gas-phase reaction MoCl4(PMe3)2 + NH3 → MoCl3(NH2)(PMe3)2 + HCl by transition-state theory on r²SCAN-D4//PBE0-D3(BJ) (remark: not checked against measurements; the saddle lies below the separated products; a lower saddle may have been missed; the barrier from the reactants' complex may be much higher) → log10 of the effective first-order rate constant in s⁻¹ for 100 Pa of coreactant at 200 °C -4.3, log10 of the effective first-order rate constant in s⁻¹ for 100 Pa of coreactant at 300 °C -3.3, log10 of the effective first-order rate constant in s⁻¹ for 100 Pa of coreactant at 400 °C -2.6
the gas-phase reaction Ir(EtCp)(CO)2 + H2 → IrH(CO)2 + EtCpH by transition-state theory on ωB97M-V//PBE0-D3(BJ) (remark: not checked against measurements; the saddle lies below the separated products; oxidative addition wasn't searched) → log10 of the effective first-order rate constant in s⁻¹ for 100 Pa of coreactant at 200 °C -14.4, log10 of the effective first-order rate constant in s⁻¹ for 100 Pa of coreactant at 300 °C -11.2, log10 of the effective first-order rate constant in s⁻¹ for 100 Pa of coreactant at 400 °C -9.0
the gas-phase reaction Si(nPr)(OMe)3 + HF → SiF(OMe)3 + C3H8 by transition-state theory on CCSD(T)//PBE0-D3(BJ) (remark: not checked against measurements; the barrier from the reactants' complex may be much higher) → log10 of the effective first-order rate constant in s⁻¹ for 100 Pa of coreactant at 200 °C -14.0, log10 of the effective first-order rate constant in s⁻¹ for 100 Pa of coreactant at 300 °C -11.1, log10 of the effective first-order rate constant in s⁻¹ for 100 Pa of coreactant at 400 °C -9.1
the gas-phase reaction Si3H8 + NH3 → SiH(SiH3)2(NH2) + H2 by transition-state theory on ωB97M(2)//PBE0-D3(BJ) (remark: not checked against measurements; the barrier from the reactants' complex may be much higher) → log10 of the effective first-order rate constant in s⁻¹ for 100 Pa of coreactant at 200 °C -15.7, log10 of the effective first-order rate constant in s⁻¹ for 100 Pa of coreactant at 300 °C -12.6, log10 of the effective first-order rate constant in s⁻¹ for 100 Pa of coreactant at 400 °C -10.3
gas-phase reaction B(NEt2)3 + H2S → B(NEt2)2(SH) + HNEt2 by transition-state theory on ωB97M(2)//PBE0-D3(BJ) (remark: not checked against measurements; the barrier from the reactants' complex may be much higher) → log10 of the effective first-order rate constant in s⁻¹ for 100 Pa of coreactant at 200 °C -6.3, log10 of the effective first-order rate constant in s⁻¹ for 100 Pa of coreactant at 300 °C -4.7, log10 of the effective first-order rate constant in s⁻¹ for 100 Pa of coreactant at 400 °C -3.6
gas-phase reaction AlMe2Cl + NH3 → AlMeCl(NH2) + CH4 by transition-state theory on ωB97M(2)//PBE0-D3(BJ) (remark: not checked against measurements; the barrier from the reactants' complex may be much higher) → log10 of the effective first-order rate constant in s⁻¹ for 100 Pa of coreactant at 200 °C -0.4, log10 of the effective first-order rate constant in s⁻¹ for 100 Pa of coreactant at 300 °C 0.1, log10 of the effective first-order rate constant in s⁻¹ for 100 Pa of coreactant at 400 °C 0.5
gas-phase reaction MoF6 + H2O → MoF5(OH) + HF by transition-state theory on r²SCAN-D4//PBE0-D3(BJ) (remark: not checked against measurements; the barrier from the reactants' complex may be much higher) → log10 of the effective first-order rate constant in s⁻¹ for 100 Pa of coreactant at 200 °C -3.0, log10 of the effective first-order rate constant in s⁻¹ for 100 Pa of coreactant at 300 °C -2.0, log10 of the effective first-order rate constant in s⁻¹ for 100 Pa of coreactant at 400 °C -1.3
gas-phase reaction PCl3 + NH3 → PCl2(NH2) + HCl by transition-state theory on r²SCAN-D4//PBE0-D3(BJ) (remark: not checked against measurements; the barrier from the reactants' complex may be much higher) → log10 of the effective first-order rate constant in s⁻¹ for 100 Pa of coreactant at 200 °C -0.6, log10 of the effective first-order rate constant in s⁻¹ for 100 Pa of coreactant at 300 °C -0.1, log10 of the effective first-order rate constant in s⁻¹ for 100 Pa of coreactant at 400 °C 0.3
gas-phase reaction SnMe(NMe2)3 + NH3 → SnMe(NH2)(NMe2)2 + HNMe2 by transition-state theory on CCSD(T)//PBE0-D3(BJ) (remark: not checked against measurements; the barrier from the reactants' complex may be much higher) → log10 of the effective first-order rate constant in s⁻¹ for 100 Pa of coreactant at 200 °C -3.6, log10 of the effective first-order rate constant in s⁻¹ for 100 Pa of coreactant at 300 °C -2.6, log10 of the effective first-order rate constant in s⁻¹ for 100 Pa of coreactant at 400 °C -1.8
the gas-phase reaction Cr(acac)3 + H2O → Cr(OH)(acac)2 + Hacac, acac: acetylacetonato by transition-state theory on ωB97M(2)//PBE0-D3(BJ) (remark: not checked against measurements; the saddle lies below the separated products; the barrier from the reactants' complex may be much higher) → log10 of the effective first-order rate constant in s⁻¹ for 100 Pa of coreactant at 200 °C -7.7, log10 of the effective first-order rate constant in s⁻¹ for 100 Pa of coreactant at 300 °C -5.8, log10 of the effective first-order rate constant in s⁻¹ for 100 Pa of coreactant at 400 °C -4.5
gas-phase reaction SiH2I2 + H2O → SiHI2(OH) + H2 by transition-state theory on CCSD(T)//PBE0-D3(BJ) (remark: not checked against measurements; the barrier from the reactants' complex may be much higher) → log10 of the effective first-order rate constant in s⁻¹ for 100 Pa of coreactant at 200 °C -13.4, log10 of the effective first-order rate constant in s⁻¹ for 100 Pa of coreactant at 300 °C -10.6, log10 of the effective first-order rate constant in s⁻¹ for 100 Pa of coreactant at 400 °C -8.6
gas-phase reaction SiMe3(NMe2) + HF → SiMe2F(NMe2) + CH4 by transition-state theory on CCSD(T)//PBE0-D3(BJ) (remark: not checked against measurements; the barrier from the reactants' complex may be much higher) → log10 of the effective first-order rate constant in s⁻¹ for 100 Pa of coreactant at 200 °C -13.6, log10 of the effective first-order rate constant in s⁻¹ for 100 Pa of coreactant at 300 °C -10.9, log10 of the effective first-order rate constant in s⁻¹ for 100 Pa of coreactant at 400 °C -9.0
gas-phase reaction SiMe3(OMe) + H2O → SiMe2(OH)(OMe) + CH4 by transition-state theory on ωB97M(2)//PBE0-D3(BJ) (remark: not checked against measurements; the barrier from the reactants' complex may be much higher) → log10 of the effective first-order rate constant in s⁻¹ for 100 Pa of coreactant at 200 °C -18.6, log10 of the effective first-order rate constant in s⁻¹ for 100 Pa of coreactant at 300 °C -15.0, log10 of the effective first-order rate constant in s⁻¹ for 100 Pa of coreactant at 400 °C -12.5
gas-phase reaction Hf(OEt)4 + NH3 → Hf(NH2)(OEt)3 + EtOH by transition-state theory on CCSD(T)//PBE0-D3(BJ) (remark: not checked against measurements; the saddle lies below the separated products; the barrier from the reactants' complex may be much higher) → log10 of the effective first-order rate constant in s⁻¹ for 100 Pa of coreactant at 200 °C -4.0, log10 of the effective first-order rate constant in s⁻¹ for 100 Pa of coreactant at 300 °C -3.1, log10 of the effective first-order rate constant in s⁻¹ for 100 Pa of coreactant at 400 °C -2.5
gas-phase reaction Zn(dmap)2 + H2O → Zn(OH)(dmap) + Hdmap, dmap: 1-dimethylamino-2-propoxo by transition-state theory on r²SCAN-D4//PBE0-D3(BJ) (remark: not checked against measurements; the saddle lies below the separated products; the reactants first form a complex; the barrier from the reactants' complex may be much higher) → log10 of the effective first-order rate constant in s⁻¹ for 100 Pa of coreactant at 200 °C 4.6, log10 of the effective first-order rate constant in s⁻¹ for 100 Pa of coreactant at 300 °C 5.1, log10 of the effective first-order rate constant in s⁻¹ for 100 Pa of coreactant at 400 °C 4.7
the gas-phase reaction AlMe2(OiPr) + HF → AlMeF(OiPr) + CH4 by transition-state theory on r²SCAN-D4//PBE0-D3(BJ) (remark: not checked against measurements; the reactants first form a complex; the barrier from the reactants' complex may be much higher) → log10 of the effective first-order rate constant in s⁻¹ for 100 Pa of coreactant at 200 °C 6.0, log10 of the effective first-order rate constant in s⁻¹ for 100 Pa of coreactant at 300 °C 5.4, log10 of the effective first-order rate constant in s⁻¹ for 100 Pa of coreactant at 400 °C 5.0
gas-phase reaction Li(Me-amd) + H2O → Li(OH) + HMe-amd, Me-amd: N,N'-dimethylacetamidinato by transition-state theory on r²SCAN-D4//PBE0-D3(BJ) (remark: not checked against measurements; the saddle lies below the separated products; the reactants first form a complex; the barrier from the reactants' complex may be much higher) → log10 of the effective first-order rate constant in s⁻¹ for 100 Pa of coreactant at 200 °C 3.2, log10 of the effective first-order rate constant in s⁻¹ for 100 Pa of coreactant at 300 °C 3.9, log10 of the effective first-order rate constant in s⁻¹ for 100 Pa of coreactant at 400 °C 4.4
the gas-phase reaction Si5H12 + H2O → Si(SiH3)3(OH) + SiH4 by transition-state theory on CCSD(T)//PBE0-D3(BJ) (remark: not checked against measurements; the barrier from the reactants' complex may be much higher) → log10 of the effective first-order rate constant in s⁻¹ for 100 Pa of coreactant at 200 °C -17.8, log10 of the effective first-order rate constant in s⁻¹ for 100 Pa of coreactant at 300 °C -14.0, log10 of the effective first-order rate constant in s⁻¹ for 100 Pa of coreactant at 400 °C -11.3
gas-phase reaction Mg(EtCp)2 + NH3 → Mg(EtCp)(NH2) + EtCpH by transition-state theory on PBE0-D3(BJ) (remark: not checked against measurements; the saddle lies below the separated products; the barrier from the reactants' complex may be much higher) → log10 of the effective first-order rate constant in s⁻¹ for 100 Pa of coreactant at 200 °C -4.7, log10 of the effective first-order rate constant in s⁻¹ for 100 Pa of coreactant at 300 °C -3.4, log10 of the effective first-order rate constant in s⁻¹ for 100 Pa of coreactant at 400 °C -2.4
gas-phase reaction HfBr4 + NH3 → HfBr3(NH2) + HBr by transition-state theory on PBE0-D3(BJ) (remark: not checked against measurements; the saddle lies below the separated products; the barrier from the reactants' complex may be much higher) → log10 of the effective first-order rate constant in s⁻¹ for 100 Pa of coreactant at 200 °C -4.1, log10 of the effective first-order rate constant in s⁻¹ for 100 Pa of coreactant at 300 °C -2.8, log10 of the effective first-order rate constant in s⁻¹ for 100 Pa of coreactant at 400 °C -1.9
the gas-phase reaction Ti(NEtMe)4 + NH3 → Ti(NH2)(NEtMe)3 + HNEtMe by transition-state theory on ωB97M-V//PBE0-D3(BJ) (remark: not checked against measurements; the barrier from the reactants' complex may be much higher) → log10 of the effective first-order rate constant in s⁻¹ for 100 Pa of coreactant at 200 °C -5.2, log10 of the effective first-order rate constant in s⁻¹ for 100 Pa of coreactant at 300 °C -4.1, log10 of the effective first-order rate constant in s⁻¹ for 100 Pa of coreactant at 400 °C -3.2
gas-phase reaction Ir(thd)(chd) + H2 → IrH(chd) + Hthd, chd: 1,3-cyclohexadiene, thd: 2,2,6,6-tetramethyl-3,5-heptanedionato by transition-state theory on PBE0-D3(BJ) (remark: not checked against measurements; the saddle lies below the separated products; oxidative addition wasn't searched) → log10 of the effective first-order rate constant in s⁻¹ for 100 Pa of coreactant at 200 °C -5.6, log10 of the effective first-order rate constant in s⁻¹ for 100 Pa of coreactant at 300 °C -3.8, log10 of the effective first-order rate constant in s⁻¹ for 100 Pa of coreactant at 400 °C -2.6
gas-phase reaction MoOCl3 + SiH4 → Mo(O)HCl2 + SiH3Cl by transition-state theory on r²SCAN-D4//PBE0-D3(BJ) (remark: not checked against measurements) → log10 of the effective first-order rate constant in s⁻¹ for 100 Pa of coreactant at 200 °C -3.7, log10 of the effective first-order rate constant in s⁻¹ for 100 Pa of coreactant at 300 °C -2.6, log10 of the effective first-order rate constant in s⁻¹ for 100 Pa of coreactant at 400 °C -1.9
the gas-phase reaction SiMe3(NEt2) + NH3 → SiMe3(NH2) + HNEt2 by transition-state theory on ωB97M(2)//PBE0-D3(BJ) (remark: not checked against measurements; the barrier from the reactants' complex may be much higher) → log10 of the effective first-order rate constant in s⁻¹ for 100 Pa of coreactant at 200 °C -14.4, log10 of the effective first-order rate constant in s⁻¹ for 100 Pa of coreactant at 300 °C -11.5, log10 of the effective first-order rate constant in s⁻¹ for 100 Pa of coreactant at 400 °C -9.5
gas-phase reaction Sr(dmap)2 + H2O → Sr(OH)(dmap) + Hdmap, dmap: 1-dimethylamino-2-propoxo by transition-state theory on r²SCAN-D4//PBE0-D3(BJ) (remark: not checked against measurements; the saddle lies below the separated products; the reactants first form a complex; the barrier from the reactants' complex may be much higher) → log10 of the effective first-order rate constant in s⁻¹ for 100 Pa of coreactant at 200 °C 5.1, log10 of the effective first-order rate constant in s⁻¹ for 100 Pa of coreactant at 300 °C 6.0, log10 of the effective first-order rate constant in s⁻¹ for 100 Pa of coreactant at 400 °C 6.6
the gas-phase reaction Y(dmap)3 + H2O → Y(OH)(dmap)2 + Hdmap, dmap: 1-dimethylamino-2-propoxo by transition-state theory on r²SCAN-D4//PBE0-D3(BJ) (remark: not checked against measurements; the saddle lies below the separated products; the reactants first form a complex; the barrier from the reactants' complex may be much higher) → log10 of the effective first-order rate constant in s⁻¹ for 100 Pa of coreactant at 200 °C 5.5, log10 of the effective first-order rate constant in s⁻¹ for 100 Pa of coreactant at 300 °C 6.3, log10 of the effective first-order rate constant in s⁻¹ for 100 Pa of coreactant at 400 °C 6.3
gas-phase reaction V(NEtMe)4 + H2O → V(NEtMe)3(OH) + HNEtMe by transition-state theory on PBE0-D3(BJ) (remark: not checked against measurements; the barrier from the reactants' complex may be much higher) → log10 of the effective first-order rate constant in s⁻¹ for 100 Pa of coreactant at 200 °C -1.0, log10 of the effective first-order rate constant in s⁻¹ for 100 Pa of coreactant at 300 °C -0.6, log10 of the effective first-order rate constant in s⁻¹ for 100 Pa of coreactant at 400 °C -0.3
gas-phase reaction Co(MeCp)(cod) + H2 → CoH(cod) + MeCpH, cod: 1,5-cyclooctadiene by transition-state theory on ωB97M-V//PBE0-D3(BJ) (remark: not checked against measurements; spin-contaminated; the products need a change of spin; oxidative addition wasn't searched) → log10 of the effective first-order rate constant in s⁻¹ for 100 Pa of coreactant at 200 °C -20.7, log10 of the effective first-order rate constant in s⁻¹ for 100 Pa of coreactant at 300 °C -16.3, log10 of the effective first-order rate constant in s⁻¹ for 100 Pa of coreactant at 400 °C -13.2
gas-phase reaction Zr(OEt)4 + HF → ZrF(OEt)3 + EtOH by transition-state theory on PBE0-D3(BJ) (remark: not checked against measurements; the reactants first form a complex; the barrier from the reactants' complex may be much higher) → log10 of the effective first-order rate constant in s⁻¹ for 100 Pa of coreactant at 300 °C 6.4, log10 of the effective first-order rate constant in s⁻¹ for 100 Pa of coreactant at 400 °C 5.9
gas-phase reaction Ru(Me-amd)2(CO)2 + H2 → RuH(Me-amd)(CO)2 + HMe-amd, Me-amd: N,N'-dimethylacetamidinato by transition-state theory on ωB97M(2)//PBE0-D3(BJ) (remark: not checked against measurements; oxidative addition wasn't searched) → log10 of the effective first-order rate constant in s⁻¹ for 100 Pa of coreactant at 200 °C -7.5, log10 of the effective first-order rate constant in s⁻¹ for 100 Pa of coreactant at 300 °C -5.4, log10 of the effective first-order rate constant in s⁻¹ for 100 Pa of coreactant at 400 °C -3.9
gas-phase reaction TeEt2 + NH3 → TeEt(NH2) + C2H6 by transition-state theory on ωB97M(2)//PBE0-D3(BJ) (remark: not checked against measurements; the barrier from the reactants' complex may be much higher) → log10 of the effective first-order rate constant in s⁻¹ for 100 Pa of coreactant at 200 °C -29.9, log10 of the effective first-order rate constant in s⁻¹ for 100 Pa of coreactant at 300 °C -24.1, log10 of the effective first-order rate constant in s⁻¹ for 100 Pa of coreactant at 400 °C -20.1
gas-phase reaction SiH3Me + NH3 → SiH3(NH2) + CH4 by transition-state theory on r²SCAN-D4//PBE0-D3(BJ) (remark: not checked against measurements; the barrier from the reactants' complex may be much higher) → log10 of the effective first-order rate constant in s⁻¹ for 100 Pa of coreactant at 200 °C -18.3, log10 of the effective first-order rate constant in s⁻¹ for 100 Pa of coreactant at 300 °C -14.5, log10 of the effective first-order rate constant in s⁻¹ for 100 Pa of coreactant at 400 °C -11.9